Within HSE06 hybrid DFT, V_{O}-C_{Si} in α-quartz SiO₂ (in its lowest form at each charge) (remark: depends on the cell's size; not checked against measurements) is found to have a d(ET − EV)/dp, -1/-2 level of 116 meV/GPa and a pressure coefficient of the energy separation from the (-1/-2) level up to the CBM of -11 meV/GPa.

Within HSE06 hybrid DFT, the V_{La} defect in rhombohedral LaAlO₃ (space group R3̄c) (in its lowest form at each charge) (remark: rough, as the host's stress is far from linear; not checked against measurements) is found to have a d(ET − EV)/dp, -1/-2 level of -1 meV/GPa and a pressure coefficient of the energy separation from the (-1/-2) level up to the CBM of -9 meV/GPa.